First-principles data

Within DFT (r2SCAN), monoclinic Ba6Ag2N in P21/c, no. 14 is found to have an enthalpy of formation of -0.30 eV atom⁻¹.
Within r2SCAN+U, Ni2(SO4)3 in R-3 is found to have an enthalpy of formation of -1.31 eV atom⁻¹.
orthorhombic SrCeO2I in Cmcm, no. 63 was studied in r2SCAN+U, where its enthalpy of formation equals -3.13 eV atom⁻¹.
orthorhombic LaI2Cl in Cmcm, no. 63 was studied in r2SCAN+rVV10, where its enthalpy of formation equals -2.11 eV atom⁻¹.